{"compound": "Al4SiC4", "space_group": "P63mc", "method": "r²SCAN+rVV10", "density ρ [g/cm3]": 3.05, "signed distance to the hull of all other phases (positive above) [meV atom⁻¹]": 51, "E_coh per atom [eV/atom]": 5.83, "expt.": "density = 3.03 g/cm³ (hexagonal)"}